Simulation summary

## Pt3Ag5 in P4/mmm, tetragonal, neutral vacant Pt site (Va_Pt) (next to 4 Ag and 8 Pt), 32-atom cell
PBEsol results
DOS near EF (about ±0.4 eV): 0.685 states/eV per atom

## La2AgZn4Ge3 in P-4m2, tetragonal, neutral vacant Zn site (Va_Zn) (site 3 of 3), 30-atom cell
r2SCAN results
DOS near EF (about ±0.4 eV): 0.335 states/eV per atom

## VRuCoPt in Pmmm
BEEF-vdW results
DOS near EF (about ±0.4 eV): 0.875 states/eV per atom

## SrMg2ScAu4 in R-3m, rhombohedral, neutral Au-on-Mg antisite (Au_Mg), 32-atom cell
PBEsol results
DOS near EF (about ±0.4 eV): 0.514 states/eV per atom

## Ti4Mo3Al9 in P4/mmm, tetragonal, Ti-site Mg (Mg_Ti) (site 2 of 3), 1 in 8
PBEsol results
DOS near EF (about ±0.4 eV): 0.654 states/eV per atom

## Mg3Y4Ir in P4/mmm, tetragonal, neutral Y-on-Ir antisite (Y_Ir), 32-atom cell
PBEsol results
DOS near EF (about ±0.4 eV): 0.953 states/eV per atom

## Pd2ZnIn in P4/mmm, tetragonal, In-site Si (Si_In), 1 in 8
BEEF-vdW results
DOS near EF (about ±0.4 eV): 0.348 states/eV per atom

## Ta3Mo3Al2C4 in P-3m1
r2SCAN results
DOS near EF (about ±0.4 eV): 0.455 states/eV per atom

## ScGe2BiSe5 in P3m1, trigonal, Ge-site Ag (Ag_Ge) (site 2 of 2), 1 in 8
HSE06 results
DOS near EF (about ±0.4 eV): 0.098 states/eV per atom

## FeRh4ZnIn2 in P4/mmm, tetragonal
HSE06 results
DOS near EF (about ±0.4 eV): 0.166 states/eV per atom
DOS spin polarization near EF: -22.81 %
largest on-site spin moment: 3.729 Bohr magnetons

## β-molybdenum diboride in R-3m, rhombohedral, Mo-site Co (Co_Mo), 1 in 8
r2SCAN-L results
DOS near EF (about ±0.4 eV): 0.352 states/eV per atom
DOS spin polarization near EF: -0.28 %
net μ_spin per cell: 2.028 Bohr magnetons
largest on-site spin moment: 1.292 Bohr magnetons

## A15 Mo3Al in Pm-3n, Ti substituting for Mo, 1 in 24
PBEsol results
DOS near EF (about ±0.4 eV): 0.429 states/eV per atom

## Ba2Sr8Mg in C2/m, monoclinic
PBEsol results
DOS near EF (about ±0.4 eV): 1.345 states/eV per atom

## Sr3MgY3S8 in R-3m, rhombohedral
r2SCAN+D3(BJ)-ATM results
DOS near EF (about ±0.4 eV): 0.194 states/eV per atom

## MnFeGe in Pnma, orthorhombic, Ge-site Si (Si_Ge), 12.5% Si
HISS results
DOS near EF (about ±0.4 eV): 0.297 states/eV per atom
DOS spin polarization near EF: -1.13 %
net μ_spin per cell: 46.36 Bohr magnetons
largest on-site spin moment: 3.795 Bohr magnetons

## Ni2In3 in P-3m1, trigonal, Ni-site Ir (Ir_Ni), 1 in 12
r2SCAN results
DOS near EF (about ±0.4 eV): 0.338 states/eV per atom

## Ti6Ga2P in P-62m, hexagonal, Ti-site Mn (Mn_Ti) (12-fold site), 1 in 18
HSE06 results
DOS near EF (about ±0.4 eV): 0.465 states/eV per atom

## Ge3Sb2Se2Te4 in Cm, neutral Sb-on-Se antisite (site 1 of 2), 33-atom cell
rVV10 results
remark: doubtful: it relaxed to a cell whose proportions differ from the given one's by over 8%
DOS near EF (about ±0.4 eV): 0.203 states/eV per atom

## Pd13Tl9 in P-3m1, trigonal
BEEF-vdW results
DOS near EF (about ±0.4 eV): 0.369 states/eV per atom

## Li2NiCuO4 in P2/m, monoclinic, Ni-site Co (Co_Ni), 1 in 4
PBEsol results
DOS near EF (about ±0.4 eV): 0.271 states/eV per atom
DOS spin polarization near EF: -20.18 %
net μ_spin per cell: 0.776 Bohr magnetons
largest on-site spin moment: 0.482 Bohr magnetons

## ordered SrPtGa0.5Al0.5 in Ibam, orthorhombic
r2SCAN+SOC results
DOS near EF (about ±0.4 eV): 0.522 states/eV per atom

## TiTaNb2Co8 in P3m1, trigonal, Co-site Pt (Pt_Co) (site 4 of 4), 1 in 24
r2SCAN results
remark: doubtful
DOS near EF (about ±0.4 eV): 1.189 states/eV per atom
DOS spin polarization near EF: -19.34 %
net μ_spin per cell: 35.29 Bohr magnetons
largest on-site spin moment: 1.796 Bohr magnetons

## Hf2WGa2 in P4/mbm, tetragonal
rev-vdW-DF2 results
DOS near EF (about ±0.4 eV): 0.573 states/eV per atom

## Au3InSbBi in P21/m, monoclinic, neutral vacant Bi site (Va_Bi), 24-atom cell
TM results
DOS near EF (about ±0.4 eV): 0.408 states/eV per atom